First-principles data

Formula; Space group; System; measured; Method; Remark; Result
Zr3Mn3Bi2; R32; -; -; SevenNet-0 (machine-learned potential); without LO-TO splitting; highest phonon wavenumber at q = 0 (without LO–TO splitting) 191 cm^-1
PdCo3GeSi3; R3; +2% isotropic strain within the (0001) plane; -; DFT (PBE); -; "a-axis length 6.578 Å; unit-cell edge length c 7.968 Å; D_calc 7.344 g/cm³; ⟨dNN⟩ 2.360 Å; distance from palladium to the closest atom in its first coordination shell 2.481 Å; first-shell Pd bond distance (max.) 2.886 Å"
Rb4P3Br3; Cm; -; -; HSE06@PBE; -; calculated band gap 2.76 eV
ordered ReS1.5Te0.5; P3m1; -; -; DFT (PBEsol); -; "DOS within ~0.2 eV of EF 0.802 states/eV per atom; maximum site-projected spin moment 0.000 Bohr magnetons"
ordered W0.5Mo0.5O3; P4/n; ε_[100] = -1.5%, uniaxial; -; HSE06@PBE; -; calculated band gap 2.38 eV
Hf2CrMoN4; P4mm; -; -; PET-OMat-S (machine-learned potential); not the ground state; formation energy from the elements -1.08 eV per atom
ordered Hf0.6Zr0.4N; Immm; -; -; r2SCAN meta-GGA; -; first-shell N bond distance (max.) 2.313 Å
yttrium monochloride (YCl); -; two-dimensional (2D) nanosheet; -; DFT (PBEsol); -; calculated band gap 0.00 eV
NiAs-type NiTe; P63/mmc; -; -; DFT (PBE); -; avg. Fermi velocity vF 4.992 10⁵ m/s
MnFe2Ni3; P4/mmm; -0.5% isotropic strain within the (001) plane; -; DFT (PBE); -; "DOS within ~0.2 eV of EF 1.033 states/eV per atom; spin polarisation of the electronic states near the Fermi level 15.49 %; maximum site-projected spin moment 2.641 Bohr magnetons; ΔE vs. the undeformed cell 0.368 meV per atom; mean in-plane normal stress in the tension-positive convention -1.194 GPa"
GeFe2O4; Fd-3m; at 6 GPa; -; DFT (PBE); -; magnetic moment per atom 1.14 μB/atom
GaSbSeTe2; -; two-dimensional (2D) nanosheet; -; DFT (PBEsol); doubtful; valence band maximum below the vacuum level 4.63 eV
W2Mo2S5Te3; Cm; -0.75% isotropic strain within the (010) plane; -; PBE+D3(BJ); -; average volume per atom 20.5 Å³/atom
Ga6AlP2As5; R3m; ε_[0001] = -2%, uniaxial; -; DFT-LDA; -; CBM effective mass 0.07 mₑ
NaMnBi; P4/nmm; +0.75% isotropic strain within the (110) plane; -; DFT-LDA; -; CBM effective mass 1.23 mₑ
ordered TaSi0.5Ge0.5; Immm; -; -; r2SCAN+rVV10; -; "DOS within ~0.2 eV of EF 0.437 states/eV per atom; avg. Fermi velocity vF 7.218 10⁵ m/s"
Ga2Al2N3Sb; Pm; -; -; MACE-MPA-0 (machine-learned potential); -; bulk elastic modulus 67 GPa
Al3GaSb2As2; Cmm2; +1.2% isotropic strain within the (001) plane; -; DFT (PBEsol); -; "a-axis length 8.463 Å; unit-cell parameter b 8.465 Å; unit-cell edge length c 5.853 Å; D_calc 4.309 g/cm³; ⟨dNN⟩ 2.539 Å; distance from antimony to the closest atom in its first coordination shell 2.625 Å"
ScInGaN3; Imm2; -2.4% isotropic strain within the (001) plane; -; PET-OMat-S (machine-learned potential); -; average volume per atom 13.8 Å³/atom
Pb4Mn2O7; Cmce; -; -; PBE+U; -; maximum site-projected spin moment 3.860 Bohr magnetons
ordered W0.5Mo0.5Te2; P-6m2; -; -; rev-vdW-DF2; doubtful; orientationally averaged effective hole mass (harmonic average) 1.432 mₑ
zincblende indium(III) phosphide; -; +0.5% isotropic strain within the (001) plane; unstrained InP (sphalerite, F-43m): band gap 1.35 eV (at Γ); GW (G₀W₀@PBE); -; calculated band gap 0.84 eV
In2AlGaS6; Cm; -; -; HSE06@PBE; -; calculated minimum vertical band gap 2.213 eV
Mg2TiSiO6; R3; -; -; r2SCAN+rVV10; -; orientationally averaged effective hole mass (harmonic average) 1.606 mₑ